Simulation summary

[PBEsol] ZrSnTe (zirconium tin telluride) (space group P4/nmm, no. 129): calculated band gap = 0.00 eV
[PBEsol] CdBiP (cadmium bismuth phosphide) (space group I212121, no. 24): energy of formation = 0.07 eV/atom
[LDA] Ta2WN3 (tantalum tungsten nitride) (space group R32, no. 155): energy of formation = -1.24 eV/atom
[HSE06] Al4P3As (space group I-42m, no. 121), -1.2% strain applied along the [001] axis: calculated smallest direct gap = 2.116 eV
[PET-MAD-S 1.6 (machine-learned potential)] Cu2In2STe3 (space group C2, no. 5): elastic Debye temperature = 207.2 K
[LDA] ZrN (zirconium nitride) (space group P-62m, no. 189): density of states within about 0.2 eV of the Fermi level = 0.688 states/eV per atom
[HISS] FeNi5 intermetallic (space group P-62m, no. 189): volume = 11.3 Å³/atom
[HSE06] VIr2Zn intermetallic (space group P4/mmm, no. 123) (remark: without LO-TO splitting): top optical phonon = 305 cm-1
[HSE06] PbSe2 (lead diselenide) (space group I4/mcm, no. 140), at 0.5 gigapascals: volume = 26.8 Å³/atom
[LDA] NiIr3 intermetallic (space group Pm-3m, no. 221): bulk modulus = 357 GPa
[r²SCAN+D4] K2Mg2PBi (space group P4mm, no. 99): energy of formation = -0.65 eV/atom
[r²SCAN+SOC] CaRu2GeAs (space group I4mm, no. 107), biaxially strained by +1% in the (100) plane: volume = 18.2 Å³/atom
[r2SCAN] Ge5SiN8 (space group F-43m, no. 216), biaxially strained by -1.5% in the (111) plane: lattice constant a = 8.068 Å, density = 6.368 g/cm³, mean distance to the nearest neighbour = 1.862 Å, shortest distance from N to its first shell of neighbours = 1.789 Å, longest distance from N to its first shell of neighbours = 1.991 Å, strain normal to the (111) plane = 0.461 %
[r2SCAN] Tl4As3Bi (space group Amm2, no. 38): energy of formation = 0.11 eV/atom
[HSE06+D3(BJ)] ZrSeS (space group Cm, no. 8): energy of mixing from ZrS2 and ZrSe2 in the P63mc structure = 5.077 meV/atom
[PBEsol] Rb4SSe (space group R-3m, no. 166): calculated smallest direct gap = 2.048 eV
[r2SCAN] MnInGaTe4 (manganese indium gallium telluride) (space group I-4, no. 82), in the MgInGaTe4 lattice: net moment = 0.71 μB/atom
[rVV10] Bi4Te4SeS (space group P2/m, no. 10), in the Sn4Te4SeS lattice (remark: without LO-TO splitting): top optical phonon = 182 cm-1
[MACE-MPA-0 (machine-learned potential)] LiZnPO4 (lithium zinc phosphate) (space group I-4, no. 82), uniaxial [100] strain of +1%, laterally clamped: energy relative to the unstrained cell = 0.368 meV/atom, uniaxial stress, positive in tension = 0.948 GPa
[LDA] Ca3Mg2Al (space group P4/mmm): density of states within about 0.4 eV of the Fermi level = 0.691 states/eV per atom
[PET-OMat-S (machine-learned potential)] Li3RhO4 (lithium rhodium oxide) (space group Cmmm, no. 65), biaxially strained by +2% in the (010) plane: volume = 9.2 Å³/atom
[HSE06] In2SeS (space group Pmn21): calculated band gap = 1.91 eV
[MACE-MPA-0 (machine-learned potential)] In5AlAs2Sb4 (space group P3m1, no. 156), biaxially strained by +1% in the (0001) plane: lowest optical phonon at the zone centre (negative if imaginary) = 22.54 cm⁻¹
[HSE06+D3(BJ)] As2OS2 (space group Cmc21, no. 36): calculated band gap = 1.66 eV
[PET-OMat-S (machine-learned potential)] WMoCrC3 (tungsten molybdenum chromium carbide) (space group P-6, no. 174): elastic constant C44 = 239.5 GPa, Poisson's ratio (Hill average) = 0.215, longitudinal speed of sound in a polycrystal = 7.946 km/s, transverse speed of sound in a polycrystal = 4.788 km/s, elastic Debye temperature = 737.5 K
[r2SCAN] Ag2CdGeTe2Se2 (space group C2, no. 5), biaxially strained by -1.5% in the (100) plane (remark: without LO-TO splitting): top optical phonon = 258 cm-1
[vdW-DF-cx] K4Cu4Se3S (space group Imm2, no. 44) (remark: doubtful: it includes the strain energy of another functional's geometry): energy of formation = -0.73 eV/atom
[PBEsol] NiAuAgIn intermetallic (space group I-4m2, no. 119): volume = 16.0 Å³/atom
[r2SCAN] Ag4Al3 intermetallic (space group Immm, no. 71): lowest optical phonon at the zone centre (negative if imaginary) = 54.90 cm⁻¹
[AM05] CdAs2 (cadmium diarsenide) (space group I4122, no. 98): volume = 24.8 Å³/atom
[HSE06+D3(BJ)] rhombohedral tungsten disulfide, -1.2% strain applied along the [1-100] axis: calculated band gap = 1.58 eV; vs experimental value: unstrained WS2 (3R, R3m): optical gap 2.07 eV
[LDA] Al2PtPd (space group P4/mmm), on the lattice of Mg2PtPd: density of states within about 0.2 eV of the Fermi level = 0.405 states/eV per atom, mean Fermi velocity = 7.006 10⁵ m/s